* ordered AlTe0.25Se0.5S0.25 (P3m1, trigonal): PET-OMat-S+D3(BJ) (machine-learned potential) formation enthalpy -0.58 eV/atom
* ordered In0.5Ga0.5Te (P-6m2, hexagonal): PBE+D3 formation enthalpy -0.37 eV/atom
* TiTaSi4 (P21/m, monoclinic), ordered P21/m structure with 33% unlike-atom pairs: vdW-DF-C09 (remark: doubtful: it includes the strain energy of another functional's geometry) formation enthalpy -0.49 eV/atom
* InGaAlAs3 (Fdd2, orthorhombic): PBE+D3(BJ) (remark: doubtful: it includes the strain energy of another functional's geometry) formation enthalpy -0.31 eV/atom
* Ge3Sn3N8 (R-3m): PBE (remark: doubtful: it includes the strain energy of another functional's geometry) formation enthalpy 0.34 eV/atom
* ordered Na0.5Li0.5NbO3 (R3, rhombohedral): PBE (remark: doubtful: it includes the strain energy of another functional's geometry) formation enthalpy -2.50 eV/atom
* ordered Hf0.5Zr0.5S2 (C2/m, monoclinic): PET-MAD-S 1.6+D3(BJ) (machine-learned potential) formation enthalpy -1.90 eV/atom
* ordered GaP0.2As0.8 (R3m, rhombohedral): PET-OMat-S (machine-learned potential) formation enthalpy -0.34 eV/atom
* FeZnO2 (C2/m): revPBE (remark: not the ground state) formation enthalpy -1.16 eV/atom
* TiAl4 (R-3m): SevenNet-0 (machine-learned potential) formation enthalpy -0.14 eV/atom
* SnGeS2Se2 (Pm): PET-OMAD-S+D3(BJ) (machine-learned potential) formation enthalpy -0.36 eV/atom
* K2Li8NbSbO10 (P1, triclinic): PBE (remark: doubtful: it includes the strain energy of another functional's geometry) formation enthalpy -1.98 eV/atom
* Tl4TiSnF12 (P-3m1): PBE (remark: doubtful: it includes the strain energy of another functional's geometry) formation enthalpy -2.50 eV/atom
* La2ScAlO6 (P4/mmm, tetragonal): PBEsol formation enthalpy -3.43 eV/atom
* TiW (Cmmm, orthorhombic): revPBE (remark: doubtful: it includes the strain energy of another functional's geometry) formation enthalpy 0.00 eV/atom
* ZrTaSi2 (P4/mmm): PBEsol formation enthalpy -0.40 eV/atom
* SbGa2AlN4 (P3m1, trigonal): PET-OMAD-S (machine-learned potential) formation enthalpy -0.42 eV/atom
* Ge4SSeTe2 (Pmm2): PBE formation enthalpy -0.11 eV/atom
* ordered PdPtGe0.5Si1.5 (Pm, monoclinic): r2SCAN+rVV10 (remark: doubtful: it includes the strain energy of another functional's geometry) formation enthalpy -0.57 eV/atom
* CaLaTi2O6 (Fm-3m): PBE formation enthalpy -3.15 eV/atom
* GeSiC2 (P3m1): r2SCAN (remark: doubtful: it includes the strain energy of another functional's geometry) formation enthalpy 0.00 eV/atom
* orthorhombic NiGe (Pnma, orthorhombic): r2SCAN (remark: doubtful: it includes the strain energy of another functional's geometry) formation enthalpy -0.28 eV/atom
* SrPbSn2O6 (P4/mmm): PBEsol (remark: doubtful: it includes the strain energy of another functional's geometry) formation enthalpy -1.91 eV/atom
* TiTaNbC3 (P-3m1), P-3m1 order with 0% unlike pairs: rev-vdW-DF2 formation enthalpy -0.75 eV/atom
* Pb2BiNbO6 (Amm2, orthorhombic): r2SCAN+rVV10 formation enthalpy -1.82 eV/atom
* ScLuO3 (P-3m1, trigonal): PBEsol formation enthalpy -3.64 eV/atom
* CrSBr (Pmmn): rVV10 formation enthalpy -0.93 eV/atom
* VTa2C3 (P-3m1, trigonal): rev-vdW-DF2 (remark: doubtful: it includes the strain energy of another functional's geometry) formation enthalpy -0.61 eV/atom
* Ba3ReH7 (P63/mmc, hexagonal): PET-OMAD-S+D3(BJ) (machine-learned potential) formation enthalpy -0.42 eV/atom
* HgSbNI2 (Amm2, orthorhombic): PET-OMat-S (machine-learned potential) (remark: doubtful: it includes the strain energy of another functional's geometry) formation enthalpy 0.37 eV/atom
* wurtzite BeSe (P63mc, hexagonal): PET-OMat-S (machine-learned potential) formation enthalpy -0.80 eV/atom
* ordered W0.5Mo0.5Se0.5Te1.5 (P3m1, trigonal): r2SCAN (remark: doubtful: it includes the strain energy of another functional's geometry) formation enthalpy -0.30 eV/atom